Computed values

1. Cu2TlTe2 (I4/mmm), (100) face, 7.8 Å thick layer: LDA electronic density of states near the Fermi level (within about 0.2 eV) 0.528 states/eV per atom
2. Ga2BAs3 (Imm2), (100) face, 7.6 Å thick layer: GGA-PBE ionization potential (IP) 4.9 eV
3. rock-salt ZrN, (110) face, 8.0 Å thick layer: SevenNet-0 (machine-learned potential) surface formation energy 2.1 J m-2
4. ZnSnBi2 (R3m): r²SCAN electronic density of states near the Fermi level (within about 0.2 eV) 0.125 states/eV per atom
5. zinc-blende ZnO, (110) face, 8.1 Å thick layer: PBEsol+D3 surface formation energy 1.6 J m-2
6. MnS2 (Fd-3m): GGA-PBEsol net magnetization 0.9 μB/atom
7. Ru2P (Fm-3m): LAK electronic density of states near the Fermi level (within about 0.4 eV) 1.080 states/eV per atom
8. InAl2N2As (I-4m2), indium-site iron (Fe_In), 1 out of 5: GGA-PBE (remark: doubtful: it includes the strain energy of another functional's geometry) ΔE_sub 0.6 eV
9. KInS2 (R-3m), neutral In-on-K antisite, 28-atom cell, from the pure elements: SevenNet-l3i5 (machine-learned potential) energy of formation 1.9 eV
10. ordered Y2Se0.5S0.5Te2 (Imm2), (100) face, 8.9 Å thick layer: LDA conduction band minimum below the vacuum level 3.9 eV
11. ordered In0.5Ga0.5AlO3 (R3): LDA electron effective mass m* 0.33 m0
12. Hf3Si3N8 (R3), neutral nitrogen-site vacancy (V_N) (next to 2 Si), 28-atom simulation cell, with respect to the elemental phases: SevenNet-l3i5+D3(BJ) (machine-learned potential) energy of formation 4.4 eV